Formula & Symmetry & System & Method & Remark & Electronic density of states near the Fermi level (within about 0.4 eV) [states/eV per atom] \\
\hline
PtCoO2 & R-3m & Ag substituting for Pt, 1 in 7 & HSE06 & doubtful: the average over energy may be far from the value at the Fermi level itself, and can even change the other way & 0.051 \\